Simulation summary

According to r2SCAN on r2SCAN+rVV10 geometries, a surface O atom (bonded to H and 2 Al, and to Hf of the adsorbate; donating an H bond to O; level with the adsorbate-free surface's top heavy atom) beside the adsorbed product of the step O-H* + O-HfCl3* → (O)2HfCl2* + HCl (earlier: HfCl4 binds at O-H and loses Cl as HCl) on hydroxylated α-Al2O3(0001) termination with 15.3 μ-OH/nm² (coverage 0.73 per nm²) (remark: the product may have lower forms) has a Bader charge on O in the ground state of -1.49 e and an atoms-in-molecules (AIM) charge on O with the core vacancy present and its charge counted of -1.07 e.

According to detailed balance with unit sticking on r2SCAN+rVV10//rev-vdW-DF2, SiCl3N(CH3)2 on Si-terminated Mo3Si(110) (remark: the same calculation in rev-vdW-DF2 missed its lab check on binding energies; an adsorbed state has a lower form, perhaps behind a barrier) has a log₁₀ of the desorption rate coefficient in s⁻¹ at 200 °C of 9.0, a log₁₀ of the desorption rate coefficient in s⁻¹ at 300 °C of 10.5 and a log₁₀ of the desorption rate coefficient in s⁻¹ at 400 °C of 11.4.

At the harmonic transition-state theory on RPBE//rev-vdW-DF2 level, the reaction Ni(CH2CHCH2)(Cp)* → Ni(CH2CHCH)(Cp)* + H* on Al/Ni-terminated NiAl(110) shows a lg(k_rev/s⁻¹) at 300 °C, site-normalised, unit coverages of 1.3 and a log10 of the reactive sticking coefficient at 300 °C of -17.3.

According to PW6B95-D3(BJ)//ωB97X-D3(BJ), the product complex of the gas-phase reaction CH3CH2OH + Si(O)(OSiH3)3 → CH3CHOH + Si(OH)(OSiH3)3 (doublet; second reactant: a molecular model of a non-bridging oxygen, which is an Si-O radical; surface modeled: silica) (remark: not checked against measurements) has an enthalpy relative to the separated reactants at 298 K of -146.8 kJ/mol.